Formula, Symmetry, Functional, Volume [Å³/atom]
CuZnAs, P-3m1, GGA-PBEsol, 16.7
Zr2Co3Ni3, Pmmm, PET-OMat-S (machine-learned potential), 13.0
Zn2BiSbN4, Pmn21, HSE, 14.6
W3NbMo2Pt2, I2_12_12_1, PET-OMAD-S (machine-learned potential), 15.5
AgAuIn4, I422, HSE03, 22.6
Fe4Co8InGa3, Pm-3m, GGA-PBEsol, 11.5
Ni6CuAgSnPb11, Pm, r²SCAN, 21.9
Si3Ge2C3, C2, r²SCAN, 13.2
PdNi5, P-3m1, r²SCAN, 11.4
Mn4Ir2Co4CuAuAl4, I-42m, r²SCAN, 13.1
V3SiC, Pnma, GGA-PBEsol, 11.2
Rb2LiAs, Cmcm, PET-MAD-S 1.6+D3(BJ) (machine-learned potential), 32.9
Si4SOSe6, Cm, HSE06+D3, 28.2
La2Pt2SiGe3, Amm2, r²SCAN, 20.8
Cd4S3Te, Cm, r²SCAN, 27.6
Al2Ga2TeSeS2, Cm, PET-OMAD-S+D3(BJ) (machine-learned potential), 23.1